Crystal & Symmetry & Case & Functional & Formation energy [eV per atom] & measured \\
\hline
triclinic Bi$_{3}$TeS$_{6}$ & P$\bar{1}$ & - & r2SCAN+rVV10 & -0.29 & - \\
tetragonal K$_{2}$Nb$_{5}$O$_{9}$ & P4/mmm & - & DFT-r2SCAN & -2.56 & - \\
orthorhombic TaNbO$_{4}$ & Cmmm & - & DFT-r2SCAN & -2.78 & - \\
cubic BaTiO3 & Pm-3m & - & DFT-r2SCAN & -3.41 & BaTiO3 (P4mm): formation enthalpy = -3.4405 eV/atom (298 K) \\
monoclinic Ba$_{2}$Sn$_{3}$O$_{8}$ & C2/m & - & r2SCAN+U & -2.37 & - \\
orthorhombic BaCuScS$_{3}$ & Cmcm & - & DFT-r2SCAN & -1.90 & - \\
rhombohedral Mg$_{4}$HgS$_{5}$ & R3m & - & DFT-r2SCAN & -1.36 & - \\
tetragonal PrPdSb$_{2}$ & P4/nmm & - & DFT-r2SCAN & -0.94 & - \\
rhombohedral BaAl$_{2}$Sb$_{2}$O$_{7}$ & R32 & - & DFT-r2SCAN & -2.55 & - \\
Sr2Pr2NiCrO8 & Amm2 & - & r2SCAN+rVV10 & -2.93 & - \\
monoclinic Na$_{2}$PdBr$_{6}$ & P2$_{1}$/c & - & r2SCAN+rVV10 & -0.97 & - \\
triclinic PdV$_{2}$O$_{6}$ & P$\bar{1}$ & - & DFT-r2SCAN & -2.04 & - \\
glaserite-type K$_{3}$ScV$_{2}$O$_{8}$ & - & - & DFT-r2SCAN & -2.79 & - \\
tetragonal Gd$_{2}$BiO$_{2}$ & I4/mmm & - & DFT-r2SCAN & -2.88 & - \\
PbMg26Se27 & Fm-3m & - & B3LYP & -1.42 & - \\
rhombohedral TlYSe$_{2}$ & R$\bar{3}$m & - & r2SCAN+rVV10 & -1.61 & - \\
NaNd(SO4)2 & P-1 & - & DFT-r2SCAN & -2.24 & - \\
rocksalt ZrC & Fm$\bar{3}$m & treated as non-magnetic & DFT-r2SCAN & -1.00 & ZrC (cubic, Fm-3m): formation enthalpy = -202 kJ/mol (298 K) \\
tetragonal Ba$_{4}$SnS$_{5}$ & I4 & - & r2SCAN+rVV10 & -2.04 & - \\
monoclinic Tl$_{2}$Zr$_{3}$S$_{6}$ & C2/m & - & DFT-r2SCAN & -1.50 & - \\
tetragonal ScTaGe & P4/nmm & - & DFT-PBEsol & -0.64 & - \\
cubic PoO$_{2}$ & Fm$\bar{3}$m & - & DFT-HSE06 & -0.82 & formation enthalpy = -60 kcal/mol (298 K) \\
monoclinic Ag$_{2}$SnTe$_{3}$ & Cc & - & DFT-r2SCAN & -0.16 & - \\
orthorhombic Sc$_{3}$CuGa$_{2}$ & Cmcm & - & DFT-r2SCAN & -0.51 & - \\